First-principles data

Task: estimate the r²SCAN+rVV10 result for a single Ru adatom on the Mo_0.75Ga_0.25 top layer of Mo(110) (remark: this method missed its lab check on metal adatoms; the added element's arrangement is assumed).
Answer: adsorption energy relative to the free atom (negative = bound) -5.700 eV

Q: What does r²SCAN+rVV10 give for a single Ru adatom on Cu(100) with Al in a quarter of its top layer (remark: this method missed its lab check on metal adatoms; the added element's arrangement is assumed)?
A: The adsorption energy relative to the free atom (negative = bound) is -4.222 eV.